r2SCAN+rVV10 run on LiYAsH (space group P4/nmm) finished: total magnetic moment per atom = 0.00 μ_B/atom
PBEsol+DMFT at 600 K with a fixed double counting, paramagnetic run on CaMn4Al8 (space group I4/mmm) finished: band gap of the paramagnetic state from DMFT = 0.0 eV, largest instantaneous local magnetic moment along one axis from DMFT = 2.77 Bohr magnetons, DMFT long-time local moment along one axis in the paramagnetic state, maximum over sites = 2.21 Bohr magnetons
r2SCAN run on CaSeO3 (space group P21) finished: bulk modulus = 23 GPa
r2SCAN run on Sc2FeRu2Rh3B2 (space group Pbam), (011) face finished: work function = 3.81 eV